First-principles data

HSE06 gives SrAuAg2 (space group R3m, No. 160) (remark: doubtful: it includes the strain energy of another functional's geometry) a formation energy of -0.32 eV per atom. BEEF-vdW predicts that Mn3CuIn4 (space group I4/mmm, No. 139) (remark: not the ground state) has a formation energy of 0.18 eV per atom.